Formula & Space group & System & Method & Specific surface energy [J m⁻²] \\
\hline
Tb2CuGe4O12 & P-1 & (111) surface, ending in GeO over O & r2SCAN meta-GGA & 0.8 \\
SrFe2(P2O7)2 & P-1 & (112) surface, ending in O over half a plane of O and O & r2SCAN+U & 0.8 \\
Co1 Ge3 La1 & I4mm & (100) surface plane, top layer Co1 Ge3 La1, then Co1 Ge3 La1 & r2SCAN meta-GGA & 1.1 \\
Ce2Pt2In & P4/mbm & (201) surface, ending in half a plane of In over Ce & r2SCAN meta-GGA & 1.2 \\
chalcopyrite CuAlSe2 & I-42d & (110) surface, ending in CuAlSe2 over CuAlSe2 & r2SCAN meta-GGA & 0.5 \\
Ge1 Hf1 V1 & P4/nmm & (100) surface plane, top layer Ge1 Hf1 V1, then Ge1 Hf1 V1 & r2SCAN meta-GGA & 2.5 \\
Al1 C1 Ti3 & Cmcm & (010) surface plane, top layer half a plane of Al, then 2 Ti & r2SCAN meta-GGA & 2.1 \\
ZnCN2 & I-42d & (310) surface, ending in Zn over N & r2SCAN meta-GGA & 0.6 \\
Mo2 Ru1 Ti2 & I4/mmm & (101) surface plane, top layer Ti, then Mo & r2SCAN meta-GGA & 3.2 \\
Ca2 Hf1 S4 & Cmmm & (201) surface plane, top layer S, then Ca2HfS2 & r2SCAN meta-GGA & 0.5 \\
CrB-type ZrAl & Cmcm & (010) surface, ending in Zr over Al & r2SCAN meta-GGA & 1.9 \\
Pd3 V2 & I4/mmm & (103) surface plane, top layer Pd, then V, Pd and V & r2SCAN meta-GGA & 1.9 \\
rutile PbO2 & - & (100) surface plane, top layer O, then Pb & r2SCAN meta-GGA & 0.9 \\
In1 O6 Y3 & R-3 & (21-34) surface plane, top layer Y2O2, then O & r2SCAN meta-GGA & 1.3 \\
Cu1 Ge1 Nd3 S7 & P6_3 & (11-20) surface plane, top layer Nd, then NdS & r2SCAN meta-GGA & 0.9 \\
Au2 Ga4 Sc3 & C2/m & (001) surface plane, top layer Ga, then Sc & r2SCAN meta-GGA & 1.1 \\
Ba2 Re6 S11 & R-3c & (10-14) surface plane, top layer S, then S, Re and S & r2SCAN meta-GGA & 0.5 \\
Cu2 O5 Y2 & Pna2_1 & (100) surface plane, top layer half a plane of O, then Cu, Y, half a plane of O and O & r2SCAN meta-GGA & 1.3 \\
Hf3 Ni1 Sb7 & Pnma & (001) surface plane, top layer Sb, then HfNiSb, Sb and Sb & r2SCAN meta-GGA & 0.9 \\
Bi2 Pt1 & Pbca & (010) surface plane, top layer Bi, then Pt & r2SCAN+rVV10 & 0.9 \\
Co1 Rh2 Sb1 & I4/mmm & (001) surface plane, top layer half a plane of CoSb, then 2 Rh & r2SCAN meta-GGA & 1.8 \\
C2 N3 Zr8 & C2/m & (310) surface plane, top layer Zr, then half a plane of Zr and N & r2SCAN meta-GGA & 2.2 \\
V3 Zn2 & I4/mmm & (103) surface plane, top layer V, then Zn, V and Zn & r2SCAN meta-GGA & 2.2 \\
orthorhombic CrVO4 & - & (112) surface plane, top layer 2 O, then O & r2SCAN+U & 1.0 \\